{"formula": "oxygen vacancy in amorphous InGaZnO4 (cooling rate 3 K/ps)", "case": "168-atom sample no. 6", "xc": "HSE", "remark": "a learned potential made the glass; not checked against measurements", "migration energy for long-range transport measured from the global-minimum site, charge state +2 [eV]": 1.50}